Simulation summary

formula	symmetry	system	theory	result
Ag$_2$SiSe$_3$(100) slab	Cmc2$_1$	18.0 Å thin film	HISS	electron affinity χ 3.88 eV
BaPt$_2$As$_2$	I4/mmm	-	DFT-r2SCAN	a-axis length 4.539 Å; lattice parameter c 20.41 Å; density 10.70 g/cc; nearest-neighbor distance averaged over all atoms 2.739 Å; shortest interatomic distance 2.524 Å
HfGe2	-	(100) film, about 8 Å thick, with Sn for the outermost Ge	DFT-PBEsol	E$_{vac}$ − E$_F$ 4.46 eV
BaCaSi(100) slab	Pnma	16.9 Å thin film	DFT-r2SCAN	ionisation energy 3.68 eV